| Formula | Symmetry | System | Method | Result |
|---|---|---|---|---|
| V12Al3Ge | No. 47 | neutral vanadium antisite on the aluminum site (site 2 of 2), supercell of 32 atoms | r2SCAN+SOC | density of states within about 0.4 eV of the Fermi level 1.213 states/eV per atom |
| MgMnP | No. 129 | (100) slab, 7.4 Å thick film | HSEsol | work function 4.2 eV |
| ZrPdSb | No. 62 | neutral palladium vacancy, supercell of 24 atoms | DFT-LDA | density of states within about 0.4 eV of the Fermi level 0.536 states/eV per atom |
| alpha-Ti | - | gallium at a substitutional site, sublattice concentration 1/36 | optPBE-vdW | substitution energy -1.0 eV |